Computed values

With r2SCAN+rVV10, we obtain for the scandium nickel gallium silicide Sc4Ni4Ga3Si in P2/m (remark: doubtful: it includes the strain energy of another functional's geometry) an energy of mixing from ScNiGa and ScNiSi in the Imma structure of 0.526 meV/atom.